Calculated properties

When monoclinic CoFe5Ni5Pt [Cm] is calculated with PBEsol, the formation energy from the elements is -0.05 eV atom⁻¹.
We ran LAK on Ca2Pb4Te3Se3 [Pmmm] and found that its formation energy from the elements is -1.01 eV atom⁻¹.
When tetragonal Hf2Si2W [P4/mbm] is calculated with SevenNet-l3i5 (machine-learned potential), the formation energy from the elements is -0.70 eV atom⁻¹.
We ran r2SCAN+D3(BJ) on monoclinic Ga3In3S2Te4 [Cm] and found that its formation energy from the elements is -0.48 eV atom⁻¹.
We ran r2SCAN on MgScIrNi [F-43m] and found that its formation energy from the elements is -0.59 eV atom⁻¹.
We ran r2SCAN+D3(BJ)-ATM on NiAs-type NbS and found that its formation energy from the elements is -1.17 eV atom⁻¹.
We ran PET-MAD-S 1.6 (machine-learned potential) on hexagonal BaCa3Pd [P63/mmc] and found that its formation energy from the elements is -0.29 eV atom⁻¹.
We ran HSE06 on tetragonal ordered Sr0.75Ca0.25ZrO3 [P-42m] and found that its formation energy from the elements is -3.44 eV atom⁻¹.
When rhombohedral Ag3BiCsRb2Sb [R3m] is calculated with PBEsol, the formation energy from the elements is -0.28 eV atom⁻¹.
When FeAs4 [C2/m] is calculated with optPBE-vdW, the formation energy from the elements is -0.09 eV atom⁻¹.
We ran r2SCAN on tetragonal ordered BaHf0.5Zr0.25Ti0.25S3 [I4mm] and found that its formation energy from the elements is -2.07 eV atom⁻¹.
We ran LDA on orthorhombic F8PdPt [Imm2] (remark: doubtful: it relaxed to a cell whose proportions differ from the given one's by over 8%) and found that its formation energy from the elements is -1.43 eV atom⁻¹.
When hexagonal Ba3O9Ru2Zr [P63/mmc] is calculated with SevenNet-l3i5 (machine-learned potential), the formation energy from the elements is -2.27 eV atom⁻¹.
We ran r2SCAN+D3(BJ)-ATM on tetragonal Au3TiZn2 [P4/mmm] and found that its formation energy from the elements is -0.32 eV atom⁻¹.
We ran vdW-DF2 on Sr2PtZn [P21/m] (remark: doubtful: it includes the strain energy of another functional's geometry) and found that its formation energy from the elements is -0.81 eV atom⁻¹.
When orthorhombic AgAsLa2 [Cmcm] is calculated with r2SCAN, the formation energy from the elements is -0.96 eV atom⁻¹.